## ilmenite magnesium metastannate, (0001) face
r2SCAN results
E_vac − E_VBM: 6.21 eV

## gallium sulfide (Ga2S5) (C2/m, monoclinic), (20-1) face
r2SCAN+rVV10 results
E_vac − E_VBM: 5.90 eV